According to LDA, Nb3Fe2Pd in P4/mmm has a D(E) averaged from about 0.4 eV below to about 0.4 eV above E_F of 1.125 states/eV per atom, an electron spin polarization in an energy window around E_F of 19.79 % and a highest spin magnetic moment among all atomic sites of 0.829 μB.